Computed values

formula & space group & case & functional & remark & result \\
\hline
half-Heusler ScPtSb & F-43m & Sb vacancy & r2SCAN with HSE06 band edges & further charges may be stable & number of unpaired electrons per defect of charge 0 1; number of unpaired electrons per defect of charge -1 0.00; number of unpaired electrons per defect of charge -2 1 \\
LiBeP & P4/nmm, tetragonal & point defect Be_{Li} & r2SCAN with HSE06 band edges & - & number of unpaired electrons per defect of charge +1 0.00; number of unpaired electrons per defect of charge 0 1 \\
Ag2Al2Se3S & C2, monoclinic & point defect Co_{Al} & r2SCAN with HSE06 band edges & further charges may be stable & number of unpaired electrons per defect of charge 0 4; number of unpaired electrons per defect of charge -1 3 \\
CuScHfSe4 & Imma, orthorhombic & point defect Cu_{Sc} & r2SCAN with HSE06 band edges & further charges may be stable & number of unpaired electrons per defect of charge -1 1; number of unpaired electrons per defect of charge -2 0.00 \\
AgCd2GaSe4 & I-42m, tetragonal & point defect Mg_{Ga} & r2SCAN+rVV10 with HSE06 band edges & further charges may be stable & number of unpaired electrons per defect of charge 0 1; number of unpaired electrons per defect of charge -1 0.00 \\
Cs2LiAl3F12 & R-3m, rhombohedral & point defect Li_{i} & r2SCAN with HSE06 band edges & further charges may be stable & number of unpaired electrons per defect of charge +1 0.00; number of unpaired electrons per defect of charge 0 1 \\
diamond cubic Si & Fd-3m & Ag on Si's site & r2SCAN with HSE06 band edges & - & number of unpaired electrons per defect of charge +1 0.00; number of unpaired electrons per defect of charge 0 1 \\
SrCa5O6 & C2/m, monoclinic & point defect Va_{Sr} & r2SCAN with HSE06 band edges & - & number of unpaired electrons per defect of charge -1 1; number of unpaired electrons per defect of charge -2 0.00 \\
Mg2SeS & P3m1 & Mn on Mg's site, site 1b at 1/3 2/3 0.48 & r2SCAN with HSE06 band edges & - & number of unpaired electrons per defect of charge +1 4; number of unpaired electrons per defect of charge 0 5 \\
Pt2SnS6 & C2/m, monoclinic & point defect S_{Sn} & r2SCAN+rVV10 with HSE06 band edges & further charges may be stable & number of unpaired electrons per defect of charge +2 0.00; number of unpaired electrons per defect of charge +1 1; number of unpaired electrons per defect of charge 0 0.00 \\
fergusonite lanthanum orthoniobate & - & point defect Va_{Nb} & r2SCAN with HSE06 band edges & - & number of unpaired electrons per defect of charge +3 0.00; number of unpaired electrons per defect of charge +2 1; number of unpaired electrons per defect of charge +1 0.00; number of unpaired electrons per defect of charge 0 1; number of unpaired electrons per defect of charge -1 2; number of unpaired electrons per defect of charge -5 0.00 \\
SrCaTeSe & R3m, rhombohedral & point defect Va_{Ca} & r2SCAN+rVV10 with HSE06 band edges & - & number of unpaired electrons per defect of charge -1 1; number of unpaired electrons per defect of charge -2 0.00 \\
Cd3ZnSe4 & P-43m, cubic & point defect Mn_{Zn} & r2SCAN+rVV10 with HSE06 band edges & - & number of unpaired electrons per defect of charge 0 5 \\
RbGe3As3 & Pnma & As vacancy, site 4c at 0.12 0.25 0.42 & r2SCAN+rVV10 with HSE06 band edges & further charges may be stable & number of unpaired electrons per defect of charge +1 0.00; number of unpaired electrons per defect of charge 0 1 \\
La3CuSiS7 & P6_3, hexagonal & point defect Si_{Cu} & r2SCAN with HSE06 band edges & further charges may be stable & number of unpaired electrons per defect of charge +3 0.00; number of unpaired electrons per defect of charge +2 1; number of unpaired electrons per defect of charge +1 0.00; number of unpaired electrons per defect of charge -1 0.00 \\
BaHgSe2 & Pmc21 & interstitial Se & r2SCAN+rVV10 with HSE06 band edges & further charges may be stable & number of unpaired electrons per defect of charge +2 0.00; number of unpaired electrons per defect of charge +1 1; number of unpaired electrons per defect of charge 0 0.00; number of unpaired electrons per defect of charge -2 0.00 \\
InGa2N3 & Cmc2_1, orthorhombic & point defect C_{N}, crystallographic site 4a located at 0, 0.19, 0.59 & r2SCAN with HSE06 band edges & - & number of unpaired electrons per defect of charge 0 1; number of unpaired electrons per defect of charge -1 0.00 \\
tetragonal SrHfO3 & I4/mcm & Hf vacancy & r2SCAN with HSE06 band edges & The perfect crystal gains by a distortion that a defect or a carrier set off in another calculation, so it is probably unstable at 0 K, and these numbers are for the undistorted form & number of unpaired electrons per defect of charge +4 0.00; number of unpaired electrons per defect of charge +3 1; number of unpaired electrons per defect of charge 0 0.00; number of unpaired electrons per defect of charge -4 0.00 \\
AgCd2GaS4 & Pmn2_1, orthorhombic & point defect Eu_{Cd} & r2SCAN with HSE06 band edges & - & number of unpaired electrons per defect of charge +1 6; number of unpaired electrons per defect of charge 0 7 \\
ZnTi(BO3)2 & P21/c & B vacancy & r2SCAN with HSE06 band edges & - & number of unpaired electrons per defect of charge +3 0.00; number of unpaired electrons per defect of charge +2 1; number of unpaired electrons per defect of charge +1 0.00; number of unpaired electrons per defect of charge 0 1; number of unpaired electrons per defect of charge -1 0.00; number of unpaired electrons per defect of charge -3 0.00 \\
Ca2MgAs2 & Cmc2_1, orthorhombic & point defect As_{i} & r2SCAN+rVV10 with HSE06 band edges & further charges may be stable & number of unpaired electrons per defect of charge +2 1; number of unpaired electrons per defect of charge +1 0.00; number of unpaired electrons per defect of charge -1 0.00 \\
scheelite-type CaZnF4 & - & point defect Va_{Ca} & r2SCAN with HSE06 band edges & - & number of unpaired electrons per defect of charge +1 1; number of unpaired electrons per defect of charge 0 0.00; number of unpaired electrons per defect of charge -2 0.00 \\
ZnRhF5 & C2/c & interstitial Zn & r2SCAN with HSE06 band edges & further charges may be stable & number of unpaired electrons per defect of charge +2 0.00; number of unpaired electrons per defect of charge +1 1 \\
tetragonal strontium magnesium tungstate & - & point defect Li_{Sr} & r2SCAN with HSE06 band edges & - & number of unpaired electrons per defect of charge +2 1; number of unpaired electrons per defect of charge +1 0.00; number of unpaired electrons per defect of charge 0 1; number of unpaired electrons per defect of charge -1 0.00 \\